DFT results

## monoclinic BaLaAuTe₃ (P2₁/m, monoclinic)
hybrid DFT (HSE06) results
computed direct gap Eg,dir: 1.064 eV

## hexagonal AgF₂H (P6₃/mmc, hexagonal), strained +3% in shear between [1-100] and [0001]
hybrid DFT (HSE06) results
computed direct gap Eg,dir: 3.596 eV

## monoclinic AgCNS, at 12 GPa
hybrid DFT (HSE06) results
computed direct gap Eg,dir: 3.047 eV

## orthorhombic PbCd₄Se₅ (Imm2, orthorhombic)
DD-RSH-CAM+SOC results
computed direct gap Eg,dir: 2.402 eV